Simulation summary

DFT-r2SCAN gives Mg2TiGeO6 [R3] (external pressure of 10 GPa) a theoretical direct gap Eg,dir of 3.961 eV.